## SiH3N(CH3)2* → N(CH3)2* + SiH3* on the (100) face of CoSi, Co/Si-terminated, with 4.3 PF3 nm⁻² preadsorbed, supercell area of 1.17 nm²
rev-vdW-DF2 results
remark: this method missed its lab check on clean surfaces' barriers; an adsorbed state may be short-lived; only an estimate, as no saddle converged
activation energy (Ea) relative to the adsorbed reactant state: 2.01 eV

## amorphous InGaZnO4 of low density (5.53 g/cm³), O atom (neighbours Ga at 1.91 Å (which has 4 O), Zn at 1.92 Å (2 O), Zn at 2.12 Å (4 O), In at 2.27 Å (6 O); 3.37 Å from the defect) at an O vacancy holding one H (charge 0; as H on metal; the missing O was bonded to 1 In and 2 Zn; nearest metals Zn at 1.5 Å, Zn at 2.2 Å, In at 2.3 Å, Ga at 3.0 Å and Zn at 3.4 Å)
HSE06 on r2SCAN geometries results
remark: not checked against measurements; a learned potential made the glass; it may ionize in a larger cell; this form is never the stable one in HSE06
contact hyperfine parameter for O-17: -55.2 MHz
smallest-magnitude ¹⁷O A-tensor principal component: -48.6 MHz
intermediate-magnitude principal value of the ¹⁷O hyperfine tensor: -49.1 MHz
principal value of A(¹⁷O) with the largest magnitude: -67.8 MHz

## cyclo[C(CHCH3)CHCHCHCH] adsorbed on Ir(111) precovered with 3.9 N per nm², 1.03 nm² cell
optB88-vdW//rev-vdW-DF2 results
remark: the same calculation in rev-vdW-DF2 missed its lab check on clean surfaces
energy of adsorption (negative = exothermic): -2.94 eV
ΔE_ads relative to the clean surface (positive = weaker adsorption): 0.54 eV

## elementary step MoO2Br2* → MoO2Br* + Br* on the Si termination of Mo3Si(110) at 17.7 nm⁻² Mo precoverage, supercell area of 1.35 nm²
harmonic transition-state theory on optB88-vdW//rev-vdW-DF2 results
remark: the same calculation in rev-vdW-DF2 missed its lab check on clean surfaces' barriers; it may split as it lands; may be too fast, as any rise to the separated fragments isn't counted
base-10 logarithm of the forward reaction rate constant in s⁻¹ at 200 °C: 12.0
base-10 logarithm of the forward reaction rate constant in s⁻¹ at 300 °C: 12.1
base-10 logarithm of the forward reaction rate constant in s⁻¹ at 400 °C: 12.1

## 3C-SiC, cobalt interstitial defect, 1 × 10^20 defects per cm^3, each with charge +1 and 2 unpaired electrons, no phonon scattering by free carriers
HSE06 (partly with r2SCAN force constants) + T-matrix and Boltzmann transport results
remark: the same calculation in r2SCAN missed its lab check on dopants that give free carriers; the defect's scattering is probably a little low; leaves out scattering by the defect's spin or reorientation; may not be converged in the phonon mesh; from a small supercell, whose images affect the defect strongly
lattice thermal conductivity at 300 K with a boundary scattering length of 20 nm: 29.8 W m-1 K-1
lattice thermal conductivity at 300 K with a boundary scattering length of 100 nm: 63.1 W m-1 K-1
lattice thermal conductivity at 300 K with a boundary scattering length of 1000 nm: 101 W m-1 K-1

## clean MgO(100), C atom (in a molecule with no bond to the surface; bonded to 3 H and C; one of 2 alike) of intact adsorbed Ru(EtCp)2, coverage 0.71 × 10¹⁴ cm⁻²
r2SCAN on r2SCAN+rVV10 geometries results
ground-state partial charge on C from Bader analysis: 0.03 e
QTAIM charge of C in the presence of the core hole, including the hole's charge: -1.10 e
adsorbate's uptake of Bader electrons in response to core ionisation (overstates the charge transfer): 0.08

## gaseous Fe(OAc)2, name: bis(acetato)iron
binary-encounter-Bethe (BEB) theory on G0W0 levels//ωB97X-D3(BJ) results
remark: not checked against measurements
⟨σ_ion v⟩ for Maxwellian electrons at kT_e = 2 eV: 2.5e-16 m³/s
⟨σ_ion v⟩ for Maxwellian electrons at kT_e = 3 eV: 2.4e-15 m³/s
⟨σ_ion v⟩ for Maxwellian electrons at kT_e = 5 eV: 1.8e-14 m³/s
⟨σ_ion v⟩ for Maxwellian electrons at kT_e = 10 eV: 1.1e-13 m³/s

## RhCp(CO)2 adsorbed on Rh(211) precovered with 7.9 NH per nm², 1.78 nm² cell
optB88-vdW//rev-vdW-DF2 results
remark: the same calculation in rev-vdW-DF2 missed its lab check on clean surfaces; an adsorbate's ring lies on the surface, and has nearly left its metal; a bond is so stretched that an adsorbate may be little more than its pieces; it may split as it lands
ΔE_ads relative to the clean surface (positive = weaker adsorption): 1.79 eV

## a-In–Ga–Zn–O with cation ratio In:Ga:Zn = 1:3:2, O atom (bonded to 1 Ga and 2 Zn; to 1 Ga and 3 Zn without the defect; 3.69 Å from the defect) at interstitial H (charge +1; as a hydroxyl; nearest metals Ga at 2.4 Å, In at 2.6 Å, Ga at 2.7 Å, Zn at 2.9 Å and Ga at 3.2 Å)
r2SCAN results
remark: such values missed their lab check; a learned potential made the glass
C_Q (e²qQ/h) of ¹⁷O: 4.09 MHz
electric-field-gradient (EFG) asymmetry η: 0.27

## free-standing wurtzite (P6_3mc) AlN(0001) slab with 6 cation layers, 2×2 cell, with 1 × (Cl⁻ added on the positive face and H⁺ added on the negative face) per 33 Å² cell, faces named by its polarization as cut
HSE06 on r2SCAN+rVV10 geometries results
remark: not checked against measurements; the film left that phase as it relaxed, and what it became depends on the search
surface excess energy per unit area relative to the parent crystal and gaseous HCl at 0 K, averaged over both sides: 1.527 J m-2
energy relative to bulk wurtzite (P63mc) and isolated HCl at 0 K: 264.7 meV per cation

## gaseous TaCl(NMe2), name: chloro(dimethylamido)tantalum
binary-encounter-Bethe (BEB) theory on G0W0 levels//ωB97X-D3(BJ) results
remark: not checked against measurements; a ground state's spin is unsure; spin-contaminated
total ionization cross section at an incident electron energy of 50 eV: 18.0 Å²
total ionization cross section at an incident electron energy of 70 eV: 18.4 Å²
total ionization cross section at an incident electron energy of 100 eV: 17.5 Å²
total ionization cross section at an incident electron energy of 200 eV: 13.5 Å²
total ionization cross section at an incident electron energy of 500 eV: 7.77 Å²
total ionization cross section at an incident electron energy of 1000 eV: 4.67 Å²

## 5-layer MoSe2 with AbA BcB AbA CaC AbA stacking, site order: bottom to top, uppercase = anion
r2SCAN+rVV10 results
remark: not checked against measurements
computed energy gap: 1.08 eV